formula & case & functional & remark & result \\
\hline
bare a-InGaZnO$_4$ surface & surface Ga atom (bonded to H and 3 O; 1.9 Å below the adsorbate-free surface's top heavy atom) beside reacted SiH(NMe2)3 (split into C6H18N3Si (on O and Zn) and H (on Ga)), 0.86 nm⁻² coverage & HSE06 ΔSCF on r2SCAN+rVV10 geometries & its lab check passed, but had no case like this; one small patch, and a learned potential made the glass; its calibration, in a metal, may not carry over; other products may be lower & Ga 2p3/2 core ionization energy (relative to the vacuum level of the surface with no adsorbate, calibrated using one experimental peak) 1122.93 eV \\
SiCl$_3$I* → SiCl$_3$* + I* on the Si-terminated tetragonal WSi$_2$(112) surface & - & rev-vdW-DF2 & - & breaking Si-I bond distance at the TS 2.54 Å; ν‡ (magnitude of the imaginary frequency, fixed slab) 86 cm^-1; net QTAIM charge on the adsorbate in the transition state -0.24 e; zero-point vibrational energy correction to the forward reaction barrier -0.02 eV \\
COH adsorbed on Al-terminated RuAl(100) & - & RPBE//rev-vdW-DF2 & the same calculation in rev-vdW-DF2 missed its lab check & energy of formation from CH$_4$(g), H$_2$O(g) and H$_2$(g) 3.22 eV \\
bare Ge(100), with buckled dimers (p(2×2)) & surface Ge atom (bonded to 3 Ge, and to N of the adsorbate; 0.5 Å below the adsorbate-free surface's top heavy atom; one of 2 alike) beside the adsorbed product of the step Hf(NMe2)4 → Hf(NMe2)3* + NMe2*, coverage 0.78 per nm² & HSE06 ΔSCF on r2SCAN+rVV10 geometries & its lab check passed, but had no case like this; a 3p hole stands in for the 3d one; the product may have lower forms & Ge 3d5/2 core ionization energy (relative to the vacuum level of the surface with no adsorbate, calibrated using one experimental peak) 33.93 eV; germanium 3d5/2 core-electron binding energy shift (ΔCEBE) from the same level in the substrate 0.10 eV \\